Crystal; System; Method; Remark; Result
interstitial O at the (114)[1-10] symmetric tilt grain boundary in C11b WSi2; most stable interstitial site, solute coverage of 1 atom per 0.82 nm²; r²SCAN; not checked against measurements; segregation energy from an interstitial site in bulk WSi2 (negative if bound) -2.96 eV
N interstitial at the coincidence-lattice interface between tetragonal WSi2(110) and Si-terminated 3C-SiC(111); 1 solute per 0.71 nm², 4:9 surface unit cell match, twist angle 0.2°, SiC strain -1.7% and -2.5%; RPBE; "not checked against measurements; an idealized interface, with no sites tried inside the SiC"; segregation energy from an interstitial site in bulk WSi2 (negative if bound) (most stable site) -3.63 eV